First-principles data

SCAN predicts that a two-dimensional crystal of TiZr$_{3}$S$_{8}$ (remark: doubtful: it includes the strain energy of another functional's geometry) has a formation enthalpy of -1.70 eV per atom.
MACE-MPA-0 (machine-learned potential) gives L10 NiCu (P4/mmm) a formation enthalpy of 0.05 eV per atom.